Calculated properties

## ZrO₂(1̄11) (monoclinic, hydroxylated, bridging OH at 4.5 nm⁻²), Cl atom (bonded to Al) of intact adsorbed AlCl3, surface concentration Γ = 0.75 nm⁻²
HSE06 ΔSCF on r²SCAN+rVV10 geometries results
remark: its lab check passed, but had no case like this; a bond of the surface opens
core-level Cl 2p3/2 binding energy (from the vacuum level of the adsorbate-free surface, calibrated to one measured line): 202.66 eV

## amorphous oxide with a metal composition of In:Ga:Zn = 1:3:6, Ga atom (with a share of the trapped electrons; neighbours O at 1.85, 1.95, 1.95 and 2.12 Å; nearest metal In at 2.74 Å; 1.94 Å from the defect) at an O vacancy with one H 2.4 Å away (charge -1; as H on metal; the missing O was bonded to 2 In, 1 Ga and 1 Zn; the metals nearest to the vacant site are In at 1.7 Å, Ga at 1.9 Å, Zn at 2.3 Å, In at 2.6 Å and Zn at 3.4 Å)
r²SCAN ΔSCF results
remark: not checked against measurements; a learned potential made the glass; it may ionize in a larger cell; metals trap two of the electrons, and in HSE06 such forms are almost never as stable as charge +1; without the cell's charged background, about 0.2 eV higher per unit of positive charge
core-level Ga 2p binding-energy shift (relative to its element's mean in the defect-free film): -0.82 eV

## the reaction BH3* → BH2* + H* on Ir(111) precovered with 3.1 acac per nm², 1.61 nm² cell, acac: acetylacetonate
optB88-vdW//rev-vdW-DF2 results
remark: the same calculation in rev-vdW-DF2 missed its lab check on clean surfaces' barriers; the layer has a lower arrangement that the search missed; the search may have missed a lower arrangement of the layer; any barrier to entering the layer is left out; no saddle was found on the path; further bonds break past the saddle; the top lies below the separated reactants or products
energy of the proposed path's top relative to the gas-phase reactant: -2.06 eV

## amorphous oxide with a metal composition of In:Ga:Zn = 2:1:3, metal with a share of the trapped electrons at interstitial H (charge -1; with two electrons trapped on metals)
LAK ΔSCF on r²SCAN geometries results
remark: not checked against measurements; a learned potential made the glass; some sites may ionize in a larger cell; most sites include a lasting rearrangement of the glass; most sites are probably less stable than at charge +1
scatter (1σ) of the core-level Ga 2p binding-energy shift (over 5 sites where that is Ga): 0.20 eV

## monoclinic HfO2 in P21/c, F on O's site next to In on Hf's site, on the O site with 3 Hf neighbours at a mean 2.08 Å, net spin 1 μB at charge -1 and 0 μB at charge -2
HISS + one-dimensional multiphonon theory with HSE06 coupling results
remark: one charge is never the lowest (negative U); it has rearranged away from the named sites; one vibration describes it poorly; from an extrapolated curve; such values missed their lab check badly, and real capture can be far faster
direct multiphonon capture cross-section at 300 K (electron capture at charge -1): 1.4e-20 cm²

## silicon (001) (clean, 2x1 reconstruction), band of the bend of GeH bonded to three Si (2 modes per cell) at the reacting site after the step H2O(g) → OH* + H* (at the two atoms of one dimer (bare Si and bare Ge)), 2.4 nm² supercell
PBEsol results
remark: the product may have lower forms
harmonic wavenumber (intensity-weighted mean): 541 cm-1

## (0001) surface of β-Si₃N₄ covered with 6.0 F/nm² and 6.0 NH/nm², ligand transfer F* + GeCl4 → Cl* + GeFCl3, which hands Cl to a top Si atom (originally bonded to 3 N and 1 F), surface unit cell of 1.50 nm²
HSE06-D3(BJ)//r²SCAN+rVV10 results
remark: r2SCAN+rVV10 missed its lab check on barriers
activation barrier (from the adsorbed state): 2.58 eV
transition-state energy (relative to the separated reactants): 2.10 eV
reverse barrier (from the adsorbed products): 1.96 eV
overall barrier (largest rise from any state to a later one, desorption included): 2.58 eV

## addition channel of the gas-phase WOCl₄ + H₂S reaction leading to W(OH)(SH)Cl₄
CCSD(T)//ωB97X-D3(BJ) results
remark: not checked against measurements; its basis overbinds saddles with such heavy atoms, so the barrier is probably too low
activation enthalpy at 298 K (from separated reactants, singlet path): 112.9 kJ/mol

## the gas-phase ligand exchange VOCl3 + Al(C2H5)3 → VO(C2H5)Cl2 + Al(C2H5)2Cl
ωB97M-V//ωB97X-D3(BJ) results
remark: not checked against measurements; a lower saddle may exist; one step's saddle wasn't found in DFT
transition-state enthalpy at 298 K (relative to the separated reactants, singlet path, step 1 of 2): -13.8 kJ/mol

## bare Ru(0001), band of the S-C stretch of CH2 bonded to C and S (one mode per cell) at the reacting site after the step EtSH → SEt* + H* (EtSH dissociates at a bond to H), 1.0 nm² cell
rev-vdW-DF2 results
remark: such values missed their lab check in r2SCAN+rVV10; the product may have lower forms
harmonic wavenumber: 597 cm-1

## TaP in I4₁md, tetragonal, free-standing (001) slab, 1.14 nm thick,, asymmetric slab of 8 atomic layers, ordered Cl adlayer (9 atoms/nm²) on the Ta-terminated top surface, 300 K, transport along the higher-conductivity in-plane <100> direction
r²SCAN results
remark: not checked against measurements
ballistic conductance per width (Fermi level shifted by -0.2 eV): 8.68 G₀/nm
ballistic conductance per width (Fermi level shifted by -0.1 eV): 7.62 G₀/nm
ballistic conductance per width (Fermi level shifted by +0.1 eV): 6.19 G₀/nm
ballistic conductance per width (Fermi level shifted by +0.2 eV): 4.93 G₀/nm

## 4H-SiC in P63mc, vanadium (V, which isn't a vacancy) on Si's site next to interstitial F, 4H polytype, charge -1, spin 1/2, on the hexagonal site of Si, about Cs symmetry, nucleus: Si with 4 C at 1.85 to 1.90 Å, 3.1 Å from the atom with the most spin, mean of 2 alike
PBEsol on HSE06 geometries results
remark: a mean over unlike nuclei or directions; the isotropic part lacks core polarization
isotropic ²⁹Si hyperfine coupling a: -30.9 MHz
axial ²⁹Si hyperfine coupling b (A∥ = a + 2b): -1.67 MHz